- Y2Rh3Ge (R-3m): PBEsol mean atomic volume 17.2 Å³/atom